orthorhombic ScIn₂YN₄ (space group Pmm2) | PBEsol | compression modulus: 131 GPa
trigonal Sr₂MgSe₃ (space group P3̄m1), keeping the Sr₂MgS₃ lattice | HSE06 | mean distance to the closest neighbouring atom: 2.843 Å | average Se-site bond length (6 nearest neighbors): 2.885 Å
orthorhombic IrCo₆Ni₅ (space group Cmmm) | PET-OMat-S (machine-learned potential) | enthalpy of formation: 0.01 eV/atom
rhombohedral Mg₃VRh₄ (space group R3̄m) | r2SCAN | enthalpy of formation: -0.55 eV/atom
chalcopyrite CdSiAs₂ (space group I4̄2d), P = 1 GPa | HSE06 | computed bandgap: 1.58 eV [measured: CdSiAs2 (chalcopyrite, I-42d) at ambient pressure: band gap = 1.55 eV]
Si5C (space group P2/m), -0.75% biaxial strain in the (001) plane | PET-OMAD-S (machine-learned potential) | E_strained − E_unstrained: 1.356 meV atom⁻¹ | average in-plane stress (tensile positive): -1.782 GPa
tetragonal Zr₂Pd₂InP (space group I4̄2d), (100) plane strained biaxially by +0.75% | GLLB-SC | computed bandgap: 0.46 eV
cubic Pt₇Al (space group Fm3̄m) | MACE-MPA-0 (machine-learned potential) | enthalpy of formation: -0.36 eV/atom